At the PET-OMat-S (machine-learned potential) level, orthorhombic Nb₅Pd (Cmmm, orthorhombic) (ε_biax = +2% in the (010) plane) shows a minimum optical phonon frequency ω_min at the Γ point (imaginary modes negative) of 109.7 cm-1.
According to HSE06+D3, rhombohedral CIN (R3m, rhombohedral) (at 2 gigapascals) has a minimum optical phonon frequency ω_min at the Γ point (imaginary modes negative) of 164.1 cm-1.
According to DFT (PBEsol), RbNbCl6 (R-3) (at 8 GPa) has a minimum optical phonon frequency ω_min at the Γ point (imaginary modes negative) of 89.58 cm-1, an ε∞ (isotropic average) of 5.317, a long-wavelength index of refraction (isotropic average) of 2.306 and a Δn (ne − no) of -0.005.
At the SevenNet-0 (machine-learned potential) level, hexagonal TiN (P-62m, hexagonal) shows a minimum optical phonon frequency ω_min at the Γ point (imaginary modes negative) of 85.47 cm-1.
According to PET-OMAD-S (machine-learned potential), orthorhombic RbMgAuS₂ (Cmme, orthorhombic) has a minimum optical phonon frequency ω_min at the Γ point (imaginary modes negative) of 20.83 cm-1.
At the DFT (PBEsol) level, Zr3GeO8 (I-42m) (+0.75% shear strain between [001] and [110]) shows a minimum optical phonon frequency ω_min at the Γ point (imaginary modes negative) of 135.3 cm-1, an ε∞ (isotropic average) of 5.252 and a long-wavelength index of refraction (isotropic average) of 2.292.
According to r2SCAN meta-GGA, tetragonal BaFe₂PAs (I4mm, tetragonal) has a minimum optical phonon frequency ω_min at the Γ point (imaginary modes negative) of 95.58 cm-1.
According to r2SCAN meta-GGA, Cs2AgAuTe2 (P-6m2) (+1% uniaxial strain along [0001]) has a minimum optical phonon frequency ω_min at the Γ point (imaginary modes negative) of 29.95 cm-1.
At the DFT (PBEsol) level, orthorhombic CdZnTe₂ (Pmc2₁, orthorhombic) ([100], [001] shear strain component = +4.5%) shows a minimum optical phonon frequency ω_min at the Γ point (imaginary modes negative) of 29.53 cm-1.
At the HSE06+D3 level, triclinic PdSe₂Br₆ (P-1, triclinic) (at 4 gigapascals) shows a minimum optical phonon frequency ω_min at the Γ point (imaginary modes negative) of 48.53 cm-1.
At the DFT (PBEsol) level, trigonal CsRbTeF₆ (P3, trigonal) (under biaxial strain of +1% in the (0001) plane, other dimensions fixed) shows a minimum optical phonon frequency ω_min at the Γ point (imaginary modes negative) of 35.39 cm-1, an ε∞ (isotropic average) of 2.446, a long-wavelength index of refraction (isotropic average) of 1.564 and a Δn (ne − no) of -0.054.
At the r2SCAN meta-GGA level, Ba2SiS4 (Ama2) shows a minimum optical phonon frequency ω_min at the Γ point (imaginary modes negative) of 37.32 cm-1, an ε∞ (isotropic average) of 4.310 and a long-wavelength index of refraction (isotropic average) of 2.076.
At the DFT (PBEsol) level, orthorhombic TaNbBi₂ (Pmm2, orthorhombic) (ε_biax = -1% in the (010) plane) shows a minimum optical phonon frequency ω_min at the Γ point (imaginary modes negative) of 40.12 cm-1.
At the r2SCAN meta-GGA level, wolframite-type ScTaO₄ shows a minimum optical phonon frequency ω_min at the Γ point (imaginary modes negative) of 115.6 cm-1.
According to r2SCAN meta-GGA, orthorhombic ThTeF₂ (Pmmn, orthorhombic) (-0.8% uniaxial deformation along [001]) has a minimum optical phonon frequency ω_min at the Γ point (imaginary modes negative) of 65.50 cm-1.
According to SevenNet-l3i5 (machine-learned potential), tetragonal Ta₅V (P4/mmm, tetragonal) has a minimum optical phonon frequency ω_min at the Γ point (imaginary modes negative) of 51.60 cm-1.
At the GFN1-xTB (tight binding) level, rhombohedral InGa₃P₂As₂ (R3m, rhombohedral) ([0001], [1-100] shear strain component = +2.25%) shows a minimum optical phonon frequency ω_min at the Γ point (imaginary modes negative) of 32.27 cm-1.
According to DFT (PBEsol), monoclinic AgBi₃O₆ (P2/m, monoclinic) has a minimum optical phonon frequency ω_min at the Γ point (imaginary modes negative) of 53.68 cm-1.
According to r2SCAN+D3(BJ), MgIn2Se4 (I422) has a minimum optical phonon frequency ω_min at the Γ point (imaginary modes negative) of -153.3 cm-1.
According to DFT (PBEsol), orthorhombic AlPd₂Ga (Cmcm, orthorhombic) has a minimum optical phonon frequency ω_min at the Γ point (imaginary modes negative) of 64.20 cm-1, a λe-ph of 0.673 and an electron mean free path (EMFP) at room temperature of 6.118 nm.
According to rVV10, trigonal Cr₂S₃Se (P3m1, trigonal) (at 6 gigapascals) has a minimum optical phonon frequency ω_min at the Γ point (imaginary modes negative) of 46.12 cm-1.
At the PET-OMAD-S (machine-learned potential) level, hexagonal Nb₄AlSnC₂ (P-6m2, hexagonal) shows a minimum optical phonon frequency ω_min at the Γ point (imaginary modes negative) of 74.18 cm-1.
At the r2SCAN meta-GGA level, hexagonal AlAgZn (P-6m2, hexagonal) shows a minimum optical phonon frequency ω_min at the Γ point (imaginary modes negative) of -38.81 cm-1.
At the DFT (PBEsol) level, CaO2 (Cmcm) (on the lattice of SrO2) shows a minimum optical phonon frequency ω_min at the Γ point (imaginary modes negative) of 74.96 cm-1.